Calculated properties

r2SCAN meta-GGA predicts that a (11-20)-oriented surface of Al$_2$BPAs$_2$ in #156 (film thickness 9.4 Å) has an ionization potential (IP) of 5.15 eV.
DD-r²SCANH gives strontium silver phosphide (SrAgP) in #194 a computed widest band gap in the vicinity of the Fermi level of 1.067 eV and a computed HOMO-LUMO gap of 1.067 eV.
r2SCAN meta-GGA predicts that a neutral Al monovacancy (site 5 of 5) in intermetallic Ti$_4$CuAl$_5$ in #156 (calculated in a cell of 40 atoms) has a N(E) within ~0.4 eV of E$_F$ of 0.712 states/eV per atom.
HSE06 hybrid DFT gives a neutral Mg monovacancy in magnesium ruthenium cobalt carbide (MgRuCo$_2$C) in #123 (calculated in a cell of 30 atoms) a N(E) within ~0.4 eV of E$_F$ of 0.195 states/eV per atom, a degree of spin polarisation around E$_F$ of 27.68 %, a net μ$_{spin}$ per cell of 19.91 Bohr magnetons and a maximum local spin moment of 1.844 Bohr magnetons.
r2SCAN meta-GGA gives Ni substituting for Ir in barium iridium oxide (BaIrO$_5$) in #2 (1 of 4 replaced) (remark: doubtful: the cells may be in different spin or electronic states, so their differences needn't come from the stated change) a N(E) within ~0.4 eV of E$_F$ of 0.352 states/eV per atom.
r²SCAN+rVV10 predicts that a (100)-oriented surface of VSiSb in #129 (film thickness 8.8 Å) has a work function of 4.45 eV.
When undoped Hg3Te2Cl2 (I213) is measured, the band gap is 3.0 eV. HSE06 hybrid DFT gives As substituting for Te in Hg$_3$Te$_2$Cl$_2$ in #199 (1 of 8 replaced) (remark: doubtful) a computed widest band gap in the vicinity of the Fermi level of 1.054 eV.
LAK predicts that a (010)-oriented surface of Ge$_6$TeSe$_5$ in #8 (film thickness 11.9 Å) has a computed minimum direct band gap of 1.267 eV.
GGA-PBEsol predicts that a (110)-oriented surface of titanium aluminum antimonide (Ti$_4$AlSb) in #12 (film thickness 10.2 Å) has a γ$_{surf}$ of 2.15 J/m2.
GGA-PBEsol predicts that Ti substituting for Ta in tantalum dioxide fluoride (TaO$_2$F) in #74 (1 of 8 replaced) (remark: doubtful) has a substitution energy of 2.12 eV.
TM predicts that intermetallic AlFe$_{26}$ in #225 has a N(E) within ~0.4 eV of E$_F$ of 1.048 states/eV per atom, a degree of spin polarisation around E$_F$ of -60.91 % and a maximum local spin moment of 2.638 Bohr magnetons.
DFT-LDA predicts that Li substituting for Ag in intermetallic Mg$_3$Ag$_2$Ga$_9$ in #71 (16.7% Li substitution) has a N(E) within ~0.4 eV of E$_F$ of 0.300 states/eV per atom.
r²SCAN+rVV10 predicts that tungsten selenide (W$_3$Se$_2$) in #139 has a N(E) within ~0.4 eV of E$_F$ of 0.676 states/eV per atom.
HSE06 hybrid DFT predicts that Sb substituting for Be in orthorhombic beryllium silicon nitride (1 of 8 replaced) has a lattice constant a of 5.073 Å, a unit-cell edge length b of 5.836 Å, a c-axis length of 4.801 Å, a doped-site bond distance d$_{avg}$, averaged over the 4 nearest neighbours of 2.238 Å and a per-atom volume change ΔV/V$_0$ of 7.272 %.
GGA-PBEsol predicts that yttrium platinum selenide (Y$_5$PtSe$_4$) in #139 has a K$_0$ of 84 GPa.
r2SCAN meta-GGA predicts that a (100)-oriented surface of hafnium titanium nitride (Hf$_2$TiN$_3$) in #11 (film thickness 16.2 Å) has a γ$_{surf}$ of 2.64 J/m2.
HSE06 hybrid DFT gives Nb2O3 in C2/c a computed E$_g$ of 0.00 eV.
GGA-PBEsol gives iridium zinc germanide (IrZn$_2$Ge) in #194 a mean atomic volume of 15.2 A^3/atom.
HSE06 hybrid DFT predicts that the neutral O interstitial in yttrium scandium aluminum nitride (YSc$_3$Al$_4$N$_8$) in #8 (calculated in a cell of 48 atoms) has a computed widest band gap in the vicinity of the Fermi level of 2.418 eV and a computed HOMO-LUMO gap of 2.418 eV.
MACE-MPA-0 (machine-learned potential) predicts that a neutral Ge monovacancy (site 3 of 11) in Ge$_{11}$Si in #6 (silicon-rich, 48 atoms/cell) has an E$_f$ of 1.80 eV.
r²SCAN+D3(BJ) gives In$_5$NP$_3$As in #8 a mean atomic volume of 23.5 A^3/atom.
GGA-PBEsol gives Si substituting for Al (site 1 of 3) in intermetallic FeAl$_6$ in #63 (1 of 24 replaced) a substitution energy of 0.21 eV.
r2SCAN meta-GGA gives lithium lead manganese chloride (Li$_2$PbMnCl$_6$) in #148 a magnetic moment per atom of 0.50 μB per atom.
GGA-PBEsol gives a neutral Cu monovacancy in iridium copper oxide (Ir$_4$Cu$_3$O$_{12}$) in #204 (38-atom supercell, referenced to the pure elements) an E$_f$ of 1.37 eV.
HSE06+D3 gives SiSSe in #14 an average nearest-neighbor distance around Si (CN = 4) of 2.202 Å.
HSE06 hybrid DFT predicts that a neutral O monovacancy (next to 1 Hf and 2 Sn) in hafnium tin oxide (HfSnO$_4$) in #113 (calculated in a cell of 24 atoms) has a computed widest band gap in the vicinity of the Fermi level of 2.355 eV and a computed HOMO-LUMO gap of 2.355 eV.
GGA-PBEsol predicts that Hg$_2$Zn$_4$S$_2$TeSe$_3$ in #8 has a formation energy of -0.46 eV per atom.
HSE06 hybrid DFT predicts that intermetallic MoWRu$_5$Cu in #38 has a mean atomic volume of 13.6 A^3/atom.
DFT-LDA gives a neutral As-on-Sb antisite defect (next to 4 In) in InAlAsSb in #156 (32-atom supercell, referenced to the pure elements) (remark: doubtful: it includes the strain energy of another functional's geometry) an E$_f$ of -0.34 eV.
HSE12 predicts that a (10-10) film of Ti2NiAl3 (about 9 Å thick (on the ordered crystal's own axes), with Cu for the outermost Al) has a computed E$_g$ of 0.00 eV.
DFT-LDA gives a free-standing 2D crystal of manganese disulphide (MnS$_2$) in #166 (layer count 4) a magnetic moment per atom of 0.81 μB per atom.
vdW-DF2 predicts that Ge substituting for As (site 1 of 4) in CdIn$_4$As$_4$Se in #160 (1 of 16 replaced) (remark: doubtful: the moment doesn't fit the electron count, so bands are partly filled on this k-mesh) has a net μ$_{spin}$ per cell of 0.636 Bohr magnetons and a maximum local spin moment of 0.109 Bohr magnetons.